Computed values

LaY(AsO4)2 in I-4, (112) slab, outermost layer O, subsurface O, from the bulk band edges / DFT-HSE06 / electron affinity 2.5 eV
Cu2MoS4 in P-42m, Mo vacancy, in the growth that favours it most / r2SCAN+rVV10 with HSE06 band edges / formation energy with Fermi level at valence band top (charge +1) 1.65 eV / formation energy with Fermi level at valence band top (charge 0) 1.95 eV / formation energy with Fermi level at valence band top (charge -1) 3.61 eV / formation energy with Fermi level at valence band top (charge -2) 5.83 eV
Ag2B2SeS3 in C2, (001) slab, outermost layer Ag, subsurface Se, from the bulk band edges / DFT-r2SCAN / electron affinity 2.8 eV
BaMg2P2 in P-3m1, interstitial Mg, in the growth that favours it most / r2SCAN+rVV10 with HSE06 band edges (remark: further charges may be stable) / formation energy with Fermi level in mid gap 0.06 eV
sodium cadmium arsenide NaCdAs in Pnma, O_As / r2SCAN with HSE06 band edges / transition level above valence band (+1/0) 0.23 eV / transition level below conduction band (+1/0) 0.00 eV
caustic soda (NaOH) in Cmcm / DFT-HSE06 / theoretical layer band gap 4.23 eV
iron trigallide (FeGa3) in P4_2/mnm / r2SCAN with HSE06 band edges / p type limit above valence band -0.11 eV / n type limit below conduction band -0.46 eV
calcium cobalt boride CaCoB in P4/nmm / r2SCAN+rVV10 / layer strain when freed -0.6 % / layer spacing in the crystal 8.02 Å / shortest contact between layers 4.19 Å
ScCrN2 in R-3m, (10-11) surface, ending in half a plane of Sc over N / DFT-r2SCAN / empty surface states below conduction bottom 0.45 eV / tensile surface stress averaged over directions 0.7 N/m
tetragonal yttrium oxide fluoride, (100) slab, outermost layer a half-occupied layer of YOF, subsurface YOF, from the bulk band edges / DFT-r2SCAN / ionization energy 5.7 eV
hafnium titanium antimonide Hf3TiSb2 in Immm, (001) slab, outermost layer Hf, subsurface Sb / DFT-r2SCAN / outer atoms move out from slab middle (Hf) -0.37 Å
B13N2 in R-3m, (21-31) slab, outermost layer 2 B, subsurface 2 B and B / DFT-r2SCAN / work function 4.6 eV
C6H6CuN5 in Pmmn, (001) slab, outermost layer N, subsurface 2 C, 2 N (out of N2H2), 2 H (out of N2H2), Cu, C2H4 and 2 N, from the bulk band edges / DFT-HSE06 / electron affinity 2.0 eV
lithium ditungstate (Li2W2O7) in P-1, F_O, 2i position, fractional coordinates 0.08, 0.71, 0.87 / r2SCAN with HSE06 band edges / transition level above valence band (+1/0) 3.74 eV / transition level below conduction band (+1/0) 1.37 eV
lutetium tungsten oxide LuWO4 in P2/c, (11-1) slab, outermost layer O, subsurface 2 O, from the bulk band edges / r2SCAN+U / ionization energy 5.1 eV
NiSbTe in Pmn2_1, (011) slab, outermost layer Sb, subsurface 2 Ni / DFT-r2SCAN / work function 4.6 eV
cubic diamond (carbon), V_C-Mg_C complex / DFT-HSE06 / binding energy (positive if they attract) (Mg_C(+1) + v_C(0) → Mg_C–v_C(+1)) 7.93 eV / binding energy (positive if they attract) (Mg_C(0) + v_C(0) → Mg_C–v_C(0)) 8.89 eV / binding energy (positive if they attract) (Mg_C(-1) + v_C(0) → Mg_C–v_C(-1)) 8.65 eV / binding energy (positive if they attract) (Mg_C(-1) + v_C(-1) → Mg_C–v_C(-2)) 7.82 eV
zinc-blende SiGe, O_i-V_Ge complex, long-range-ordered alloy / DFT-HSE06 (remark: the host may rearrange around v_Ge–O_i(-1); v_Ge–O_i can rearrange into a lower defect) / transition level above valence band (0/-1) 0.61 eV / transition level below conduction band (0/-1) 0.49 eV
wurtzite gallium mononitride, Cd_Ga-Al_Ga complex / DFT-r2SCAN / transition level above valence band (0/-1) 0.22 eV
Ag2Al2Te3Se in C2, Mn_Al / r2SCAN+rVV10 with HSE06 band edges (remark: further charges may be stable) / unpaired electrons (charge 0) 4 / unpaired electrons (charge -1) 5
ZnGa2SiAs4 in I-42m, Al_Si, at the defect's most favorable μ limit / r2SCAN with HSE06 band edges / formation energy with Fermi level at valence band top (charge 0) 0.59 eV / formation energy with Fermi level at valence band top (charge -1) 0.61 eV
AgZrO(AsO4) in C2/c, (100) slab, outermost layer O, subsurface O and AgZrOAs, from the bulk band edges / DFT-HSE06 / ionization energy 7.4 eV
gadolinium zinc germanide Gd2Zn6Ge3 in P-62m, (10-10) slab, outermost layer Ge, subsurface Gd / DFT-r2SCAN / work function 3.7 eV
strontium silver antimonide SrAg4Sb2 in R-3m, neutral V_Ag, 6c site (0, 0, 0.14), under Ag-rich conditions / DFT-r2SCAN / unrelaxed formation energy 0.21 eV / change of net moment 0.0 μB